* BiO(NO3) (Cmme): HSE06 theoretical bandgap energy 3.3 eV